Simulation summary

## trigonal Pt2AuZn7 (#156), point defect Al_Pt (8-fold site), 1 out of 6
DFT-r2SCAN results
cell length a: 4.297 Å
c-axis lattice parameter: 10.26 Å
doped-site bond distance d_avg, averaged over the 8 nearest neighbours: 2.684 Å
relative variation of the volume per atom: 0.909 %

## moganite (SiO2), point defect H_O (site 1 of 3), 1 out of 24
DFT-r2SCAN results
cell length a: 14.01 Å
unit-cell parameter b: 4.874 Å
c-axis lattice parameter: 8.763 Å
doped-site bond distance d_avg, averaged over the 2 nearest neighbours: 1.783 Å
relative variation of the volume per atom: 1.654 %

## monoclinic AgIBr2 (#12), point defect Hg_Ag, 1 out of 8
DFT-r2SCAN results
cell length a: 7.497 Å
unit-cell parameter b: 4.278 Å
c-axis lattice parameter: 8.054 Å
doped-site bond distance d_avg, averaged over the 6 nearest neighbours: 2.972 Å
relative variation of the volume per atom: 1.136 %

## tetragonal AgHg2AlTe4 (#121)
DFT-HSE06 results
cell length a: 6.472 Å
c-axis lattice parameter: 12.62 Å
ρ: 6.576 g/cm^3
mean NN distance: 2.708 Å
mean separation ⟨d⟩ between mercury and its 4 closest neighbors: 2.839 Å

## NbPtS4 (P-3m1)
r2SCAN+D3(BJ) results
cell length a: 3.461 Å
c-axis lattice parameter: 11.16 Å

## monoclinic Pb7Se3Te4 (#8)
DFT-r2SCAN results
cell length a: 7.815 Å
unit-cell parameter b: 4.512 Å
c-axis lattice parameter: 25.90 Å

## ZrAgAl, (100) surface slab, approximately 11 Å thick
DFT-PBEsol results
cell length a: 3.041 Å
unit-cell parameter b: 11.53 Å
mean NN distance: 2.739 Å
thickness excluding van der Waals radii: 8.999 Å

## trigonal ZrCl (#164)
r2SCAN+D3(BJ) results
cell length a: 3.332 Å
c-axis lattice parameter: 9.172 Å
ρ: 4.771 g/cm^3
mean NN distance: 2.630 Å
average interlayer spacing: 9.172 Å

## orthorhombic ordered HgSe0.5Te0.5 (#31)
DFT-r2SCAN results
cell length a: 4.516 Å
unit-cell parameter b: 9.036 Å
c-axis lattice parameter: 6.373 Å
ρ: 7.760 g/cm^3
mean NN distance: 2.723 Å
smallest interatomic separation: 2.680 Å

## trigonal In5GaSe3S3 (#156)
HSE06+D3 results
cell length a: 3.900 Å
c-axis lattice parameter: 25.17 Å

## trigonal TaSn3S8 (#164)
r2SCAN+D3(BJ) results
cell length a: 3.587 Å
c-axis lattice parameter: 23.75 Å

## monoclinic Nb2O5 (#12), point defect Ca_Nb, 1 out of 8
DFT-HSE06 results
cell length a: 9.560 Å
unit-cell parameter b: 6.555 Å
c-axis lattice parameter: 7.000 Å
doped-site bond distance d_avg, averaged over the 5 nearest neighbours: 2.269 Å
relative variation of the volume per atom: 19.71 %